* tetragonal TiTaCu [P4/nmm]: PBEsol enthalpy of formation -0.08 eV per atom
* orthorhombic HfCoSi [Pnma], Mo_Co center, on 1 of 8 sublattice sites: PBEsol N(E) within ~0.4 eV of EF 0.679 states/eV per atom
* tetragonal Nb5Te4 [I4/m], Se_Te center, on 1 of 12 sublattice sites: HSE06 N(E) within ~0.4 eV of EF 0.443 states/eV per atom
* SrCa3Cu4 [P3m1], Pd substituting for Cu (site 2 of 4), 1 in 16: r2SCAN cell parameter a 4.186 Å, lattice parameter c 14.71 Å, average distance from the dopant site to its 3 nearest neighbors 2.494 Å, atomic volume change ΔΩ/Ω0 0.489 %